Computed values

At the r²SCAN level, Ca2Ir2Sb in C2/c shows a Drude plasma frequency of 2.60 eV, an rms band velocity at the Fermi level of 3.57 ×10⁵ m/s, a bulk resistivity × electron mean free path of 29.4 ×10⁻¹⁶ Ω m², a smallest intraband plasma frequency of 1.65 eV, a largest principal plasma frequency of 3.78 eV and a ρ × λ (best axis) of 14.9 ×10⁻¹⁶ Ω m².
At the r²SCAN level, Cu6Zn8Al in R-3 shows a lightness in the CIE L*a*b* color space of 86, a CIE 1976 a* coordinate of -7, a b* of 15 and a CIELAB chroma of 16.
According to r²SCAN, intermetallic Ti₄NbNi in No. 123 has a closest Ti–Ni contact distance of 2.60 Å, a nearest-neighbour Ti–Ti distance of 2.81 Å and a nearest-neighbour Nb–Nb distance of 2.95 Å.
At the r2SCAN shifted to the HSE06 gap level, Pb₃O(OH)₂I₂ in No. 12 shows an absorption threshold for vertical transitions at α = 1 μm⁻¹ of 3.46 eV, a computed optical absorption onset relative to Eg of 0.30 eV, an absorption threshold for vertical transitions at α = 10 μm⁻¹ of 4.00 eV, a direct absorption coefficient at 589 nm of 0.00 per μm and a η_max of an ideal 0.5 μm thick solar cell (direct transitions only) of 1.3 %.
At the r2SCAN+rVV10 level, CsPbPuCl6 in P1 shows a μ_Pu of 4.70 μ_B.
According to r²SCAN, NbWRh6 in P-6m2 has a computed electronic band gap of 0.0 eV.
At the r²SCAN level, intermetallic Y₆NiRh₅ in No. 65 shows an interband ε2 at 3 eV of 10 and an interband ε2 at 5 eV of 8.4.
According to r²SCAN, KNbSiO₅ in No. 15 has a closest Si–O contact distance of 1.64 Å, a closest Nb–O contact distance of 1.93 Å and a closest K–O contact distance of 2.47 Å.
At the r2SCAN+U level, strontium gallium molybdenum oxide (SrGaMoO₅) in No. 15 shows a mean atoms-in-molecules (AIM) charge on Sr of 1.66 e, a mean atoms-in-molecules (AIM) charge on Ga of 1.93 e, a mean atoms-in-molecules (AIM) charge on Mo of 2.72 e and a mean atoms-in-molecules (AIM) charge on O of -1.26 e.
At the r²SCAN level, intermetallic Cr₂Ni₆Rh in No. 69 shows a magnetic moment of 0.4 Bohr magnetons per atom.
According to r²SCAN, AgCrTaS4 in Imma has a resistivity–mean free path product along the worst axis of 46.5 ×10⁻¹⁶ Ω m² and a spin polarization of the current of 21 %.
At the r²SCAN level, RhPt2Ga2 in P-3m1 shows a 400–700 nm absorption cross section per volume of a sphere in water in the small-particle limit of 17 μm²/μm³ and a 700–1350 nm absorption cross section per volume of a sphere in water in the small-particle limit of 5.2 μm²/μm³.
According to r²SCAN, WAl2 in P6422 has a mean atoms-in-molecules (AIM) basin volume for W of 29.2 Å^3 and a mean atoms-in-molecules (AIM) basin volume for Al of 8.2 Å^3.
According to r2SCAN+U+rVV10, FeSeBr7 in Pc has a closest Fe–Br contact distance of 2.34 Å and a closest Se–Br contact distance of 2.34 Å.
According to r²SCAN, La3YIn2 in Pmc21 has an interband ε2 at 3 eV of 11 and an interband ε2 at 5 eV of 5.7.
According to r²SCAN, intermetallic Mg₂CuGa₂ in No. 12 has a mean atoms-in-molecules (AIM) charge on Mg of 1.56 e, a mean atoms-in-molecules (AIM) charge on Cu of -0.92 e and a mean atoms-in-molecules (AIM) charge on Ga of -1.10 e.
According to r2SCAN+rVV10, C6Cl10 in P21/c has a formation energy relative to the convex hull of 161 meV/atom, a cohesive energy Ec of 3.80 eV per atom and a theoretical density of 2.21 g/cm3.
At the r2SCAN shifted to the HSE06 gap level, thallium chromium ruthenium oxide (TlCrRuO₆) in No. 149 shows a computed optical absorption onset relative to Eg of 0.22 eV, an absorption threshold for vertical transitions at α = 10 μm⁻¹ of 2.03 eV, a direct absorption coefficient at 589 nm of 25 per μm and a η_max of an ideal 0.5 μm thick solar cell (direct transitions only) of 20.3 %.
According to r²SCAN, TiFe4P2 in P42/mnm has an interband ε2 at 0.5 eV of 70, an interband ε2 at 0.75 eV of 51, an interband ε2 at 1 eV of 37, an interband ε2 at 1.25 eV of 30, an interband ε2 at 1.5 eV of 27 and an interband ε2 at 2 eV of 22.
At the r²SCAN level, scandium chromium boride (Sc₂CrB₆) in No. 55 shows a Sc 3d PDOS per atom integrated over occupied states of 1.8, an occupied Sc 3d band centre relative to EF of -2.96 eV, a Cr 3d PDOS per atom integrated over occupied states of 5.0, an occupied Cr 3d band centre relative to EF of -2.25 eV, a B 2p PDOS per atom integrated over occupied states of 2.6 and an occupied B 2p band centre relative to EF of -4.16 eV.
According to r2SCAN+rVV10, KTlPbSe2 in C2/m has an effective mass of electrons at an angle of 7° to [101̄] of 0.22 mₑ, an electron effective mass me* at 28° from the (001) normal of 0.73 mₑ and a conduction-band effective mass along b of 1.1 mₑ.
At the r²SCAN level, intermetallic YGaSn₂ in No. 123 shows a cell volume per atom of 24 A^3/atom.
According to r²SCAN, Ca2SnN in P21/m has a Sn 5s PDOS per atom integrated over occupied states of 1.7, an occupied Sn 5s band centre relative to EF of -6.58 eV, a Sn 5p PDOS per atom integrated over occupied states of 2.9, an occupied Sn 5p band centre relative to EF of -1.66 eV, a N 2p PDOS per atom integrated over occupied states of 4.9 and an occupied N 2p band centre relative to EF of -1.07 eV.
At the r2SCAN+rVV10 level, calcium lanthanum nitride (CaLa₂N) in No. 164 shows a Drude plasma frequency of 2.29 eV, an rms band velocity at the Fermi level of 3.87 ×10⁵ m/s, a bulk resistivity × electron mean free path of 37.5 ×10⁻¹⁶ Ω m², a smallest intraband plasma frequency of 2.25 eV, a largest principal plasma frequency of 2.31 eV and a ρ × λ (best axis) of 37.0 ×10⁻¹⁶ Ω m².